Calculated properties

Task: estimate the r2SCAN+rVV10 result for the 121Sb Mössbauer spectrum of monoclinic RbGeSbS4 (space group P21/c).
Answer: isomer shift against InSb (Sb) -6.08 mm/s, quadrupole coupling (Sb) 7.65 mm/s, field gradient Vzz (Sb) -17.5 ×10²¹ V/m² and field gradient's asymmetry (Sb) 0.19

Q: What does r2SCAN give for the 121Sb Mössbauer spectrum of rhombohedral Sr2MgSbO6 (space group R-3)?
A: The isomer shift against InSb (Sb) is 8.83 mm/s, the quadrupole coupling (Sb) is -0.17 mm/s, the field gradient Vzz (Sb) is 0.39 ×10²¹ V/m² and the field gradient's asymmetry (Sb) is 0.00.

Task: estimate the r2SCAN+rVV10 result for the 121Sb Mössbauer spectrum of rhombohedral K4HgSb2 (space group R-3m).
Answer: isomer shift against InSb (Sb) 0.57 mm/s, quadrupole coupling (Sb) -10.37 mm/s, field gradient Vzz (Sb) 23.7 ×10²¹ V/m² and field gradient's asymmetry (Sb) 0.00

Q: What does r2SCAN give for the 121Sb Mössbauer spectrum of monoclinic CaSbO2Br (space group P21/m)?
A: The isomer shift against InSb (Sb) is -4.39 mm/s, the quadrupole coupling (Sb) is 15.45 mm/s, the field gradient Vzz (Sb) is -35.2 ×10²¹ V/m² and the field gradient's asymmetry (Sb) is 0.50.

Q: What does r2SCAN give for the 121Sb Mössbauer spectrum of monoclinic SrPt2GeSb (space group P21/m)?
A: The isomer shift against InSb (Sb) is 1.31 mm/s, the quadrupole coupling (Sb) is -2.62 mm/s, the field gradient Vzz (Sb) is 5.99 ×10²¹ V/m² and the field gradient's asymmetry (Sb) is 0.30.

Q: What does r2SCAN give for the 121Sb Mössbauer spectrum of hexagonal La2Pd2GeSb (space group P-6m2)?
A: The isomer shift against InSb (Sb) is 1.96 mm/s, the quadrupole coupling (Sb) is 4.52 mm/s, the field gradient Vzz (Sb) is -10.3 ×10²¹ V/m² and the field gradient's asymmetry (Sb) is 0.00.

Q: What does r2SCAN give for the 121Sb Mössbauer spectrum of orthorhombic HfZrSb (space group Pnma)?
A: The isomer shift against InSb (Sb) is 2.42 mm/s, the quadrupole coupling (Sb) is -3.12 mm/s, the field gradient Vzz (Sb) is 7.11 ×10²¹ V/m² and the field gradient's asymmetry (Sb) is 0.12.

Task: estimate the r2SCAN+rVV10 result for the 121Sb Mössbauer spectrum of SrAu3Sb (space group Cmcm).
Answer: isomer shift against InSb (Sb) 0.37 mm/s, quadrupole coupling (Sb) -1.73 mm/s, field gradient Vzz (Sb) 3.94 ×10²¹ V/m² and field gradient's asymmetry (Sb) 0.40

Q: What does r2SCAN+rVV10 give for the 121Sb Mössbauer spectrum of orthorhombic Swarts reagent (space group Ama2)?
A: The isomer shift against InSb (Sb) is -7.00 mm/s, the quadrupole coupling (Sb) is 15.69 mm/s, the field gradient Vzz (Sb) is -35.8 ×10²¹ V/m² and the field gradient's asymmetry (Sb) is 0.03.

Q: What does r2SCAN+rVV10 give for the 121Sb Mössbauer spectrum of Y8Sn3SbTe4 (space group R-3m)?
A: The isomer shift against InSb (Sb) is 1.60 mm/s, the quadrupole coupling (Sb) is -0.94 mm/s, the field gradient Vzz (Sb) is 2.16 ×10²¹ V/m² and the field gradient's asymmetry (Sb) is 0.00.

Q: What does r2SCAN give for the 121Sb Mössbauer spectrum of V4ZnC2Sb (space group P-6m2)?
A: The isomer shift against InSb (Sb) is 0.28 mm/s, the quadrupole coupling (Sb) is 10.50 mm/s, the field gradient Vzz (Sb) is -23.9 ×10²¹ V/m² and the field gradient's asymmetry (Sb) is 0.09.

Task: estimate the r2SCAN result for the 121Sb Mössbauer spectrum of Ti2NiOsSb2 (space group I-42d).
Answer: isomer shift against InSb (Sb) 2.87 mm/s, quadrupole coupling (Sb) -1.19 mm/s, field gradient Vzz (Sb) 2.72 ×10²¹ V/m² and field gradient's asymmetry (Sb) 0.63

Q: What does r2SCAN give for the 121Sb Mössbauer spectrum of monoclinic Na3Li2SbO5 (space group C2/m)?
A: The isomer shift against InSb (Sb) is 7.45 mm/s, the quadrupole coupling (Sb) is -10.11 mm/s, the field gradient Vzz (Sb) is 23.1 ×10²¹ V/m² and the field gradient's asymmetry (Sb) is 0.07.

Task: estimate the r2SCAN+rVV10 result for the 121Sb Mössbauer spectrum of trigonal Gd2SbI2 (space group P-3m1).
Answer: isomer shift against InSb (Sb) 1.60 mm/s, quadrupole coupling (Sb) -0.47 mm/s, field gradient Vzz (Sb) 1.06 ×10²¹ V/m² and field gradient's asymmetry (Sb) 0.00

Task: estimate the r2SCAN result for the 121Sb Mössbauer spectrum of trigonal Ni3Zn2Sb (space group P-3m1).
Answer: isomer shift against InSb (Sb) 3.08 mm/s, quadrupole coupling (Sb) -1.28 mm/s, field gradient Vzz (Sb) 2.93 ×10²¹ V/m² and field gradient's asymmetry (Sb) 0.00

Q: What does r2SCAN+rVV10 give for the 121Sb Mössbauer spectrum of monoclinic TlSbBr6 (space group C2/c)?
A: The isomer shift against InSb (Sb) is 2.55 mm/s, the quadrupole coupling (Sb) is 0.91 mm/s, the field gradient Vzz (Sb) is -2.08 ×10²¹ V/m² and the field gradient's asymmetry (Sb) is 0.67.